Computed values

Q: What does r2SCAN give for Te incorporated on the Br sublattice (TeBr) (5-fold site) in mixed-valence perovskite CsAuBr3 (1 in 18)?
A: The cell length a is 7.840 Å, the cell parameter along the c axis is 11.56 Å, the mean nearest-neighbor distance dNN of the dopant site is 2.525 Å and the ΔV_atom/V_atom is 1.638 %.

Task: estimate the HSE06@PBE result for GeSiO4 (P21).
Answer: calculated minimum direct band gap 6.479 eV

Q: What does r2SCAN give for the (100) facet of B19 WIr (4.4 Å film)?
A: The WF is 4.9 eV.

Q: What does PBEsol give for HfTi2NbN4 (P-1)?
A: The density of states N(E) averaged over approximately EF ± 0.4 eV is 0.387 states/eV per atom.

Q: What does PBE give for the (11-20) facet of PbSnSSe (R3m) (4.3 Å film)?
A: The electron affinity χ is 3.3 eV.

Task: estimate the B3LYP result for PZT 50/50 (I4mm).
Answer: calculated largest spacing between adjacent energy levels near the Fermi level 3.873 eV and calculated energy separation between the highest filled and lowest empty states 3.873 eV

Q: What does PBE give for the (100) facet of Ni3Pd (Pmmn) (8.4 Å film)?
A: The net magnetic moment μ is 0.6 μ_B/atom.

Task: estimate the PBE result for the (0001) facet of FeCo2 (P-3m1) (12.1 Å film) (remark: doubtful: it includes the strain energy of another functional's geometry).
Answer: specific surface energy 2.2 J/m^2